| Compound | Symmetry | Theory | Volume [A^3/atom] |
|---|---|---|---|
| Sc3Ga2N5 | I4/mmm | DFT-PBE | 10.9 |
| Sc3AlN4 | Cmmm | DFT-PBEsol | 10.5 |